Calculated properties

aluminum nitride, aluminum on the nitrogen site, net spin 3 μB at charge +1 and 2 μB at charge 0; HISS (remark: such values missed their lab check); energy released on relaxing charge state +1 from the equilibrium geometry of charge state 0 to its own 0.87 eV; SHR in charge state +1, from the geometry of charge state 0 19; 1D effective phonon energy ħΩ, charge +1, +1/0 CCD 39 meV; energy released on relaxing charge state 0 from the equilibrium geometry of charge state +1 to its own 0.79 eV; SHR in charge state 0, from the geometry of charge state +1 17; 1D effective phonon energy ħΩ, charge 0, +1/0 CCD 39 meV
rutile tin dioxide (No. 136), pair made of a gallium atom occupying a tin lattice site and a gallium atom occupying a tin lattice site, charge -1, spin 1/2, about Cs symmetry, nucleus: Ga with 6 O at 1.92 to 2.17 Å, part of the defect, 2.17 Å from the atom with the most spin; DD-PBE0 on HSE06 geometries (remark: the isotropic part lacks core polarization); Fermi contact term for ⁶⁹Ga -31.8 MHz; ⁶⁹Ga anisotropic hyperfine parameter b (A∥ = a + 2b) -0.23 MHz
TiAl (P4/mmm), L10 structure, in uniaxial strain normal to (110), lateral lattice held; DFT-r2SCAN (remark: not checked against measurements; in r2SCAN an instability sets in before the peak); theoretical strength σth without Poisson contraction (uniaxial strain, first Cauchy stress peak) 21.0 GPa; engineering tensile strain at peak stress 30 %; ideal-strength-to-longitudinal-modulus ratio (σ_ideal/M) 0.098
Ru-site In in amorphous Ru₈₀P₂₀, mean over sites; PBEsol on r2SCAN geometries (remark: not checked against measurements; a learned potential made the glass; some hops end in hardly any well; only 2 sites gave a value; sites were chosen for an easy hop of the host's atom); vacancy-mediated migration barrier into an adjacent Ru vacancy 0.54 eV
a-InGaO (In:Ga = 1:5), Ga atom (bonded to 5 O; 3.52 Å from the defect) at an O vacancy (charge 0; the missing O was bonded to 3 Ga; nearest metals Ga at 1.7 Å, Ga at 2.2 Å, Ga at 2.2 Å, Ga at 3.4 Å and Ga at 3.5 Å); DFT-r2SCAN (remark: not checked against measurements; a learned potential made the glass; includes a lasting rearrangement of the glass; with the core hole its sign may differ); Ga 1s BE shift (initial state only) vs. mean Ga BE of the defect-free film 0.46 eV; initial-state Ga 1s core-level binding energy shift relative to the same atom in the defect-free structure 0.53 eV
CHCCHCHCHO on the (111) surface of platinum; optB88-vdW//rev-vdW-DF2 (remark: the same calculation in rev-vdW-DF2 missed its lab check on binding energies); adsorption Gibbs free energy ΔG_ads(T, p) at T = 200 °C and p = 10 Pa, harmonic approximation -1.47 eV; adsorption Gibbs free energy ΔG_ads(T, p) at T = 300 °C and p = 10 Pa, harmonic approximation -1.14 eV; adsorption Gibbs free energy ΔG_ads(T, p) at T = 400 °C and p = 10 Pa, harmonic approximation -0.82 eV
Si2N2O (Cmc21), C on N's site next to a vacancy of O, in its lowest form at each charge; DFT-HSE06 (remark: not checked against measurements); ΔE_form at ε_vol = -1.5% (hydrostatic), q = +1, EF at VBM 119 meV; ΔE_form at ε_vol = +1.5% (hydrostatic), q = +1, EF at VBM -143 meV; change in defect formation energy at -2% biaxial strain in the (001) plane for charge state +1, with the Fermi level at the VBM 65 meV; change in defect formation energy at +2% biaxial strain in the (001) plane for charge state +1, with the Fermi level at the VBM -333 meV; ΔE^f (q = +1, EF = Ev, σ ∥ [100], ε = -1%) -65 meV; ΔE^f (q = +1, EF = Ev, σ ∥ [100], ε = +1%) 41 meV
cleavage of the Si–O bond by HF in water for the Si(OH)₂F-OSiH₃ cluster model of SiO₂, 1 further explicit water, etchant at 1 mol/L, associative path; DLPNO-CCSD(T)/CBS//B3LYP-D4 plus ωB97M-V/SMD solvation (remark: this method missed its lab check; in ωB97M-V/SMD it lies below a neighboring minimum, so is no barrier from that side); Gibbs energy ΔG of the Si–O bond-breaking transition state TS3 at 25 °C referenced to infinitely separated reactants 36.4 kJ mol⁻¹